Computed values

Compound & Symmetry & Method & Result \\
\hline
AuSc₇S₅ & #63 & DFT-r2SCAN & PDOS(EF) of gold 5d orbitals per eV per atom of Au 0.099; PDOS(EF) of scandium 3d orbitals per eV per atom of Sc 0.84; PDOS(EF) of sulfur 3p orbitals per eV per atom of S 0.065 \\
Mg₃CoNi₂ & #227 & r2SCAN + SOC & orbital magnetic moment of cobalt with spins along the a axis 0.090 μ_B; orbital magnetic moment of nickel with spins along the a axis 0.032 μ_B \\
CaRu₂Ga₃ & #191 & DFT-r2SCAN & mean interband ε″ (800–2500 nm) 27 \\
In₂TeS₄ & #87 & r2SCAN+rVV10 & bulk elastic modulus 27 GPa \\